DFT results

bare Ru(0001), C atom (bonded to H and 2 C, and to 2 Ru of the surface) of intact adsorbed (benzene)(1,3-cyclohexadiene)ruthenium, coverage 0.99 per nm² | RPBE ΔSCF on r2SCAN+rVV10 geometries (remark: not checked against measurements; partly dissociated, with a bond stretched by over 18%) | core-level C 1s binding-energy shift (relative to C bonded to H, 2 C and Ru in gaseous Ru(C6H6)(chd), a mean over 6 such atoms, after adding the adsorbate-free surface's work function) -0.81 eV
Sb-site-doped GaSb (F-43m) with 2.7×10²⁰ Si atoms per cm³ (1.56% of that sublattice), neutral dopants in a periodic supercell, lattice constants fixed at the undoped r2SCAN+rVV10 values, without SOC | TASK on r2SCAN geometries (remark: not checked against measurements) | hole Fermi energy measured down from the top of the valence band 0.174 eV | conduction band minimum relative to the Fermi level 1.071 eV
wurtzite AlN (space group P63mc), Zr on Al's site next to Zr on Al's site, charge -1, spin 1/2, about Cs symmetry, nucleus: Al with 4 N at 1.88 to 1.90 Å, 5.4 Å from the atom with the most spin, mean of 2 alike | DD-PBE0 on HSE06 geometries | ²⁷Al quadrupolar coupling constant 1.75 MHz | spin-up minus spin-down electron count in the atom's Voronoi cell 0.002 electrons
Ti/Pd(111) (single adatom, B step, triangular microfacet) | DFT (PBEsol) (remark: the same calculation in r2SCAN+rVV10 missed its lab check on metal adatoms; the program warned about an electronic state; one such structure, met by chance) | adsorption energy referenced to the free atom, for the incorporated or reconstructed state -8.196 eV
alpha-quartz silica (space group P3221, #154), Ir substitutional on Si (Ir_Si), charge -2, spin 1/2, about C1 symmetry, nucleus: O with 1 Si at 1.58 Å and 1 Ir at 2.05 Å, part of the defect, 2.05 Å from the atom with the most spin | r2SCAN on HSE06 geometries (remark: in a test radical the isotropic part was over 25% off the all-electron value) | ¹⁷O hyperfine coupling (Axx + Ayy + Azz)/3 1.83 MHz | uniaxial hyperfine constant b of the oxygen-17 nucleus (A∥ = a + 2b) 0.37 MHz
the reaction Al(CH3)3* → Al(CH3)2* + CH3* on Al-terminated RuAl(100) precovered with 1.9 dmbd per nm², 1.61 nm² cell, dmbd: 2,3-dimethylbutadiene | RPBE//rev-vdW-DF2 (remark: the clean surface's cell may differ in width) | ETS(covered) − ETS(clean), both relative to the gas phase 0.83 eV
4H-silicon carbide, pair made of a Si antisite on the C site and a Si antisite on the C site (Si_C–Si_C), 4H polytype, charge +1, spin 1/2, on the hexagonal site of C and the hexagonal site of C, about Cs symmetry, nucleus: C with 4 Si at 1.87 to 1.90 Å, 3.22 Å from the atom with the most spin, mean of 2 alike | r2SCAN on HSE06 geometries (remark: in a test radical the isotropic part was over 25% off the all-electron value) | ¹³C Fermi contact term a 24.9 MHz | dipolar part of the ¹³C hyperfine interaction, (A∥ − A_iso)/2 10.7 MHz
gas-phase oxidative addition Rh(EtCp)(CO) + CH4 → RhH(EtCp)(CH3)(CO) | PW6B95-D3(BJ)//ωB97X-D3(BJ) (remark: the same calculation in ωB97M-V missed its lab check on activation energies) | TS enthalpy at 298 K relative to separated reactants (singlet pathway, step 2 of 2) -14.0 kJ mol⁻¹
orthorhombic titanium disilicide (TiSi2) (space group Cmcm, #63), Br at a vacancy trap on the Ti sublattice, nearest neighbors of Br: 8 Si | r2SCAN+rVV10 on rescaled r2SCAN geometries (remark: not checked against measurements; the lowest interstitial has a host atom off its site, which may take a high barrier to reach) | binding energy Eb between the vacancy and the Br interstitial (zero-point vibrations omitted, positive if binding is favourable) 3.15 eV | Eb(Br–vacancy) for interstitial Br (positive = bound, incl. r²SCAN ZPE) 3.15 eV
W atom dissolved interstitially in amorphous Zr2Al2O7, ensemble mean over amorphous models, lowest-energy site in each | r2SCAN meta-GGA (remark: not checked against measurements; a learned potential made the glass; an electronic state is unsure) | transition level ε(+/0) measured from the VBM 3.15 eV
polar Pca2₁ HfO2 containing Li on 6.25% of cation sites together with compensating O-site vacancies on 4.69% of O sites, cell relaxed to zero stress, single Hf30Li2O61 SQS, lowest-energy polarization inversion path found with no imposed uniformity, 32 f.u. | r2SCAN+rVV10 | saddle-point volume per cation site 33.19 Å^3 | calculated E_gap (at the transition state) 4.70 eV
the reaction Co(iPr-dad)2* → Co(iPr-dad)* + iPr-dad* on Si-terminated CoSi2(111) precovered with 5.4 Cl per nm², 1.49 nm² cell, iPr-dad: 1,4-diisopropyl-1,4-diazabutadiene | r2SCAN+rVV10//rev-vdW-DF2 (remark: the same calculation in rev-vdW-DF2 missed its lab check on clean surfaces' barriers; DFT didn't follow the whole path) | Ea from the adsorbed reactant 1.37 eV | transition-state level on the energy profile, with the gas-phase reactant as zero -0.10 eV
W2N (space group I41/amd), Cr migration by the interstitial mechanism | r2SCAN meta-GGA | QTAIM charge of Cr in the ground-state configuration 0.30 e | μ(Cr) in the lowest-energy state 0 μ_B | ΔV_rel (ground state) 18.1 Å^3 | nearest chromium-nitrogen separation in the lowest-energy state 2.08 Å | nearest chromium-tungsten separation in the lowest-energy state 2.20 Å
cubic nickel monoaluminide (NiAl) (space group Pm-3m, #221), Nb randomly substituted for Al, 12% Al-site defects, equivalent to 6.1 in every 100 lattice sites, spins initialized ferromagnetically | LDA on PBEsol geometries | site-averaged absolute magnetic moment 0.00 μ_B | max. abs. site magnetic moment 0.00 μ_B
zinc-blende ZnS (space group F-43m, #216), Ru substitutional on Zn (Ru_Zn) | r2SCAN meta-GGA (remark: the spin is unsure) | number of unpaired spins in charge state +2 0.0 | number of unpaired spins in charge state +1 1 | number of unpaired spins in charge state -1 3 | m_loc(Ru), q = +1, PAW-sphere projection 0.69 μ_B | m_loc(Ru), q = -1, PAW-sphere projection 2.20 μ_B
trigonal Ni2Al3 (space group P-3m1, #164), Si substitutional on Ni (Si_Ni) | RPBE on r2SCAN geometries (remark: not checked against measurements) | defect formation energy of dissolved Si, chemical potentials fixed by bulk Si and bulk Ni 1.69 eV
diamond-cubic germanium (space group Fd-3m, #227), pair made of O in an interstitial position and Bi on a lattice site (O_i–Bi_Ge), spin magnetic moments of 1 and 0 μB in charge states 0 and -1, respectively | HISS (remark: one charge is never the lowest (negative U); the pair isn't bound at some charges; such values missed their lab check) | reorganisation energy λ for q = 0, starting at the q = -1 equilibrium geometry 0.33 eV | mean number of phonons emitted (Huang–Rhys factor) on relaxing in charge state 0 from the charge -1 geometry 33 | effective phonon frequency ħΩ for charge state 0 in the 0/-1 configuration coordinate diagram 10 meV | reorganisation energy λ for q = -1, starting at the q = 0 equilibrium geometry 0.49 eV | mean number of phonons emitted (Huang–Rhys factor) on relaxing in charge state -1 from the charge 0 geometry 30 | effective phonon frequency ħΩ for charge state -1 in the 0/-1 configuration coordinate diagram 16 meV
am-InGaZnO4, Ga atom (with a share of the trapped electrons; neighbours O at 1.85, 1.88 and 1.95 Å; nearest metal Zn at 2.50 Å; 1.69 Å from the defect) at an O vacancy with one H 2.2 Å away (charge -1; as H on metal; the missing O was bonded to 1 Ga and 2 Zn; the metals nearest to the vacant site are Zn at 1.6 Å, Ga at 1.7 Å, Zn at 1.7 Å, Zn at 2.7 Å and Zn at 3.3 Å) | r2SCAN meta-GGA (remark: such values missed their lab check; a learned potential made the glass; it may ionize in a larger cell; metals trap two of the electrons, and in HSE06 such forms are almost never as stable as charge +1) | ⁷¹Ga NMR quadrupolar coupling parameter C_Q -20.9 MHz | asymmetry parameter η of the electric field gradient tensor 0.59
m-hafnium oxide, pair made of a N substitutional on O and a Ca substitutional on Hf (N_O–Ca_Hf), charge +1, spin 1, on the O site with 3 Hf at a mean 2.08 Å, about C1 symmetry, nucleus: O with 3 Hf at 2.07 to 2.12 Å, 2.55 Å from the atom with the most spin | r2SCAN on HSE06 geometries | electric quadrupole interaction constant eQV_zz/h of O-17 -0.89 MHz | spin-up minus spin-down electron count in the atom's Voronoi cell 0.068 electrons
MgAl2O4 spinel (space group Fd-3m), interstitial Pt | DD-RSH-CAM (remark: a lower state may be missing; spin-orbit coupling matters here, and is left out; less sure for a partly filled d or f shell; a charge may not be stable; an unsure finite-size correction; the carriers may be the host's own; the host's gap may be too wide; the guest may have taken a host atom's site; this method missed its lab check) | transition level ε(5+/4+) measured from the VBM 0.19 eV | transition level ε(5+/4+) measured down from the CBM 9.04 eV
V_O–2F complex near the a-SiO2/β-Ga2O3(-201) interface, 1.0 Å from interface 1 on the β-Ga2O3 side | HSE06 hybrid DFT (remark: one site in one model; not checked against measurements) | Eb relative to 2 free F atoms (positive if bound), at fixed charge q = 0 9.39 eV | binding energy (positive if bound) relative to 2 free F atoms (Fermi level at the VBM of β-Ga2O3) 4.48 eV | binding energy (positive if bound) relative to 2 free F atoms (Fermi level at mid-gap of β-Ga2O3) 8.68 eV | binding energy (positive if bound) relative to 2 free F atoms (Fermi level at the CBM of β-Ga2O3) 9.39 eV
gas-phase dissociative ionization e⁻ + Zn(NMe2) → Zn + NMe2⁺ (rearranged) + 2 e⁻ | r2SCAN-D4//ωB97X-D3(BJ) (remark: not checked against measurements) | thermodynamic threshold energy at 0 K 6.42 eV
HfZrO4 (space group Pc), Al on Hf's site next to F on O's site, polar orthorhombic phase, Hf and Zr in alternate (001) planes, charge +1, spin 1/2, on the O site with 2 Hf and 1 Zr at a mean 2.11 Å, about C1 symmetry, nucleus: Al with 5 O at 1.84 to 1.96 Å, part of the defect, 1.96 Å from the atom with the most spin | PBEsol on HSE06 geometries (remark: a lower, rearranged state exists; the sign means little, as η is near 1) | ²⁷Al quadrupolar coupling constant 4.29 MHz
clean amorphous Al2O3 surface, etch step *AlF2 + HF(g) → *AlF2-F + H (on 1 O), where F is shared with Al (HF splitting its H-F bond; once the site has reacted with 2 HF), at a site with one Al that starts bonded to F at 1.67, F at 1.75, O at 1.87, O at 1.89 and O at 1.94 Å, 1.11 nm² cell | r2SCAN+rVV10 (remark: one patch of a glass that a learned potential made; other bonds change too; the product isn't quite the equation's) | ΔZPE_rxn (separated reactants → product) 0.06 eV